DFT results

When K2Sr2PuO6 (C2/m, monoclinic) is calculated with r2SCAN+U, the electric field gradient V_zz at K is -3.17 ×10²¹ V/m², the electric field gradient asymmetry η at the potassium nucleus is 0.13, the magnitude of the K quadrupole coupling constant is 4.62 MHz, the highest zero-field quadrupole resonance frequency of the K nuclei is 2.32 MHz, the electric field gradient V_zz at Sr is 8.82 ×10²¹ V/m² and the electric field gradient asymmetry η at the strontium nucleus is 0.28.
We ran r²SCAN on Ir5CuGa6 (P2/m, monoclinic) and found that its electric field gradient V_zz at Cu is 4.40 ×10²¹ V/m², its electric field gradient asymmetry η at the copper nucleus is 0.51, its magnitude of the Cu quadrupole coupling constant is 23.4 MHz and its highest zero-field quadrupole resonance frequency of the Cu nuclei is 12.2 MHz.